Calculated properties

trigonal lithium strontium phosphate in No. 159 | r2SCAN meta-GGA | bulk modulus: 73 GPa